Calculated properties

formula  system  method  remark  common logarithm of the equilibrium binding constant at 25 °C
reaction [Cr(C2H8N2)(H2O)4]³⁺ + C2H8N2 ⇌ [Cr(C2H8N2)2(H2O)2]³⁺ + 2 H2O in aqueous solution  ligand, in any protonation state: ethylenediamine  r2SCAN-D4/SMD//B3LYP-D4 with no outer waters  the same calculation in ωB97M-V/SMD missed its lab check; the method's mean absolute error on like measurements is 10.1 log units  15.9